Computed values

crystal & system & functional & remark & result \\
\hline
HfO$_2$ (polar orthorhombic, No. 29) doped with Sr and Nb on 3.12% and 6.25% of the cation sites respectively & stress-free, one quasi-random Hf29Nb2SrO64 cell, single domain, axis 1 the long one and 3 along the polarization as counted from fluorite & HSE06 & not checked against measurements & elastic modulus C11 347 GPa; elastic modulus C22 403 GPa; elastic modulus C33 394 GPa; elastic modulus C23 129 GPa; elastic modulus C13 98 GPa; elastic modulus C12 133 GPa \\
ZrO$_2$ (polar orthorhombic, No. 29) doped with Y and W on 6.25% and 3.12% of the cation sites respectively & stress-free, one quasi-random Zr29Y2WO64 cell, single domain, axis 1 the long one and 3 along the polarization as counted from fluorite & LDA & not checked against measurements & elastic modulus C11 386 GPa; elastic modulus C22 382 GPa; elastic modulus C33 363 GPa; elastic modulus C23 130 GPa; elastic modulus C13 125 GPa; elastic modulus C12 160 GPa \\
(Na, Sc)-codoped w-ZnO with Na on 8.33% and Sc on 8.33% of cation sites & stress-free, one quasi-random Zn40Na4Sc4O48 cell, single domain & HSE06 & not checked against measurements & elastic modulus C11 190 GPa; elastic modulus C12 111 GPa; elastic modulus C13 94 GPa; elastic modulus C33 166 GPa; elastic modulus C44 41 GPa \\
(Be, Zr)-codoped w-GaN with Be on 25% and Zr on 25% of cation sites & stress-free, one quasi-random Ga24Be12Zr12N48 cell, single domain & PBEsol & not checked against measurements & elastic modulus C11 253 GPa; elastic modulus C12 131 GPa; elastic modulus C13 115 GPa; elastic modulus C33 246 GPa; elastic modulus C44 80 GPa \\
ZrO$_2$ (polar orthorhombic, No. 29) doped with Y and V on 6.25% and 6.25% of the cation sites respectively & stress-free, one quasi-random Zr28Y2V2O64 cell, single domain, axis 1 the long one and 3 along the polarization as counted from fluorite & r2SCAN+rVV10 & not checked against measurements & elastic modulus C11 281 GPa; elastic modulus C22 334 GPa; elastic modulus C33 367 GPa; elastic modulus C23 114 GPa; elastic modulus C13 92 GPa; elastic modulus C12 104 GPa \\
(Be, Ti)-codoped w-AlN with Be on 4.17% and Ti on 4.17% of cation sites & stress-free, one quasi-random Al44Be2Ti2N48 cell, single domain & HSE06 & not checked against measurements & elastic modulus C11 394 GPa; elastic modulus C12 141 GPa; elastic modulus C13 114 GPa; elastic modulus C33 359 GPa; elastic modulus C44 120 GPa \\
(Ca, Ge)-codoped w-GaN with Ca on 4.17% and Ge on 4.17% of cation sites & stress-free, one quasi-random Ga44Ca2Ge2N48 cell, single domain & HSE06 & not checked against measurements & elastic modulus C11 345 GPa; elastic modulus C12 129 GPa; elastic modulus C13 100 GPa; elastic modulus C33 370 GPa; elastic modulus C44 94 GPa \\
wurtzite ZnS doped with 33.3% Ca on the cation sites & stress-free, one quasi-random Zn32Ca16S48 cell, single domain & HSE06 & not checked against measurements & elastic modulus C11 79 GPa; elastic modulus C12 47 GPa; elastic modulus C13 41 GPa; elastic modulus C33 60 GPa; elastic modulus C44 18 GPa \\
In-substituted wurtzite Zn$_{0.67}$Mg$_{0.33}$O (cation-site fraction 4.17%) with compensating cation vacancies (cation-site fraction 2.08%) & stress-free, one quasi-random Zn29Mg16In2O48 cell, single domain & r2SCAN+rVV10 & not checked against measurements & elastic modulus C11 197 GPa; elastic modulus C12 120 GPa; elastic modulus C13 102 GPa; elastic modulus C33 159 GPa; elastic modulus C44 43 GPa \\
Hf$_{0.5}$Zr$_{0.5}$O$_2$ (polar orthorhombic, No. 29) doped with Al and P on 6.25% and 6.25% of the cation sites respectively & stress-free, one quasi-random Hf14Zr14Al2P2O64 cell, single domain, axis 1 the long one and 3 along the polarization as counted from fluorite & r2SCAN & not checked against measurements & elastic modulus C11 251 GPa; elastic modulus C22 308 GPa; elastic modulus C33 328 GPa; elastic modulus C23 119 GPa; elastic modulus C13 84 GPa; elastic modulus C12 86 GPa \\
polar o-HfO$_2$ with 18.8% of the cations replaced by Pr and 4.69% of the O sites left vacant as compensation & stress-free, one quasi-random Hf26Pr6O61 cell, single domain, axis 1 the long one and 3 along the polarization as counted from fluorite & HSE06 & not checked against measurements; the polar phase is strongly distorted & elastic modulus C11 330 GPa; elastic modulus C22 360 GPa; elastic modulus C33 360 GPa; elastic modulus C23 129 GPa; elastic modulus C13 107 GPa; elastic modulus C12 123 GPa \\